Calculated properties

r2SCAN+rVV10 run on OH-terminated α-Al2O3(0001) with a bridging-OH coverage of 15.3 per nm², reaction O-AlMeCl* + O3 → O-AlCl(OOOMe)* (oxidant's insertion; following O-H* + AlMe2Cl → O-AlMeCl* + CH4; the grafted Al is bonded to one O and two OH of the surface), 1.37 nm² cell (remark: not checked against measurements; a barrierless path may exist; a higher saddle may lie on the way; one determinant describes ozone poorly; the saddle covers only a later part of the step; the saddle covers only part of the step) finished: reverse barrier = 2.00 eV
HSE06-D3(BJ)//r2SCAN+rVV10 run on Si(001)-2×1 surface with a single subsurface Ge atom beneath the reactive site, otherwise clean, reaction SiH2Cl* → SiH2* + Cl* (decomposition of an adsorbed fragment; the group's Cl moves to a surface Si atom that is three or more bonds from its site, and its Si atom bonds to a surface Si atom that is two bonds from its site) at the two atoms of one dimer (Si-SiH2Cl and Si-Cl), 2.36 nm² cell (remark: r2SCAN+rVV10 missed its lab check on barriers; a state with two lone dangling bonds may have a lower, spin-polarized form; the reference surface relaxed to a lower form) finished: reverse barrier = 1.08 eV
r2SCAN+rVV10 run on SiO2 on Si(001), Si dangling bond (backed by three Si, a centre of the Pb family) near the interface, 0.9 Å into the Si from interface 1, total charge 0, reaction: Si-Cl + H2O → Si-OH + HCl (remark: one path at one site in one model; the products have a lower arrangement; not checked against measurements) finished: reverse barrier = 0.03 eV, reaction energy (final less initial state) = 1.50 eV
r2SCAN+rVV10 run on Ge dangling bond backed by two Si and one Ge near the interface of SiO2 on relaxed Si0.5Ge0.5(001), 1.4 Å into the Si0.5Ge0.5 from interface 1, total charge 0, reaction: Ge-Cl + H2O → Ge-OH + HCl (remark: one path at one site in one model; an end point may not be fully relaxed; the climb out of an intermediate well exceeds this barrier; more than one step, with one saddle converged; not checked against measurements) finished: reverse barrier = 0.08 eV
HSE06-D3(BJ)//r2SCAN+rVV10 run on H-passivated InN(0001), except at the reaction site, reaction OH* + H* → H2O(g) (recombinative desorption) at two neighbouring top atoms (In-OH and In-H), H on three top atoms in four, 1.30 nm² cell (remark: r2SCAN+rVV10 missed its lab check on barriers; a structure isn't fully relaxed; its electronic state is in doubt; the surface rearranged as it relaxed) finished: reverse barrier (from the adsorbed products) = 0.88 eV
r2SCAN+rVV10 run on clean Ge(001)-(2×1) apart from the reaction site, reaction NH2* → NH* + H* (decomposition of an adsorbed fragment; the group's H moves to a surface Ge atom that is two bonds from its site, and its N atom bonds to a surface Ge atom that is bonded to its site) at neighbouring atoms of two dimers in one row (Ge-NH2 and Ge-H), 2.56 nm² cell (remark: this method missed its lab check on barriers; a spin crossing wasn't calculated; a state with two lone dangling bonds may have a lower, spin-polarized form; its electronic state is in doubt; may be too high, as neighbouring dimers tilt alike at a saddle) finished: reverse barrier = 1.13 eV
DFT (r2SCAN) run on an O vacancy near the interface of orthorhombic Hf0.5Zr0.5O2(100) on amorphous Al2O3, 0.8 Å into the orthorhombic Hf0.5Zr0.5O2 from interface 1, total charge 0, reaction: the O vacancy + H2 → 2 H on its cations (remark: one path at one site in one model; the bonds that change differ from those named; a carrier stays in the bands, so the reacting atoms have another charge; not checked against measurements) finished: reverse barrier = 0.57 eV
rev-vdW-DF2//r2SCAN+rVV10 run on Si(100)-2×1 with the dangling bond of every dimer atom saturated by one H, etch step (*Si)2(*SiH)Si• + IF5(g) → (*Si)2(*SiH)SiF + IF4(g) (the dangling bond taking F from IF5), 1.18 nm² cell (remark: r2SCAN+rVV10 missed its lab check on barriers; other bonds change too; semilocal DFT tends to lower or remove radicals' barriers) finished: reverse barrier (from the adsorbed products) = 2.86 eV, overall barrier (largest rise from any state to a later one, desorption included) = 1.31 eV